Q: What does optB88-vdW//rev-vdW-DF2 give for the reaction SiF* → F* + Si* on Si-terminated CoSi2(111) (remark: not checked against measurements)?
A: The ΔrE for separately adsorbed species is 0.32 eV.

Task: estimate the r²SCAN+rVV10//rev-vdW-DF2 result for the reaction SiOC(CH3)(CHC(CH3)(O))* → acac* + Si* on Ni/Si-terminated NiSi(010) (axes b < a < c) (acac: acetylacetonate) (remark: not checked against measurements).
Answer: ΔrE for separately adsorbed species -0.70 eV

Q: What does rev-vdW-DF2 give for cyclo[CH2CH2CH2CHCH] adsorbed on Sc/Si-terminated ScSi(010) (axes c < a < b) (remark: the program warned about an electronic state)?
A: The d_min(C–Sc), adsorbate C to surface Sc is 2.27 Å and the maximum C-C bond length within the adsorbate is 1.54 Å.

Task: estimate the HSE06 ΔSCF result for an O atom (bonded to 1 Ga at 1.80 Å, 1 Zn at 1.95 Å and 1 In at 2.14 Å; 3.0 Å from the defect's centre; 1.7 Å into the amorphous In3GaZn2O8 from the interface) at an O vacancy with added F (charge +1; 0.6 Å into the amorphous In3GaZn2O8 from the interface) in a stack of a-HfO₂ on a-In₃GaZn₂O₈ (remark: atoms' shifts narrowly missed their lab check; one small model of the interface; includes a wider rearrangement of the stack).
Answer: ΔEB(O 1s) relative to the same atom in the defect-free system -0.40 eV

Task: estimate the r²SCAN+rVV10 result for I41/amd TiO₂ (anatase) as a freestanding (112) slab 6 cation layers thick (1 NH₃ adsorbed on each surface per 29 Å² cell) (remark: not checked against measurements; sensitive to the arrangement of H; the k-mesh can miss a band edge).
Answer: mean ionization potential (IP) of the top and bottom surfaces 6.25 eV, average electron affinity (EA) of the top and bottom surfaces 3.52 eV and calculated band-gap energy (counting any surface states) 2.7 eV

Task: estimate the r2SCAN result for W at a Σ = 11 (332)[1-10] symmetric tilt GB in body-centred cubic Mo (solute at the Mo site with the most free volume, 1 atom per 0.93 nm²) (remark: this method missed its lab check).
Answer: E_seg vs. substitutional solute in bulk Mo (E_seg < 0: segregation favored) 0.12 eV

Task: estimate the ωB97M-V/SMD//B3LYP-D4 result for the aqueous cleavage of the Si-Cl bond of Si(SiH3)3-Cl (a cluster model of silicon after a halogen's etch) by HF2⁻ (3 further explicit waters, etchant at 1 mol/L, direct path with no adduct) (remark: this method missed its lab check; no saddle was found, so a constrained structure stands in for it).
Answer: electronic energy of the transition state relative to the separated reactants (Si-F forms and Si-Cl breaks) 9.0 kJ/mol

Task: estimate the HSE06 on r²SCAN geometries result for an O atom (bonded to 1 In and 3 Ga; 2.83 Å from the defect) at an O vacancy holding one H (charge +1; as H on metal; the missing O was bonded to 1 In and 2 Ga; nearest metals Ga at 1.8 Å, In at 1.9 Å, Ga at 2.2 Å, Ga at 3.6 Å and Ga at 3.7 Å) in amorphous indium gallium zinc oxide with an atomic ratio of In:Ga:Zn = 1:2:1 (remark: such values missed their lab check; a learned potential made the glass; includes a lasting rearrangement of the glass; the sign means little, as η is near 1).
Answer: NQCC C_Q for ¹⁷O 4.33 MHz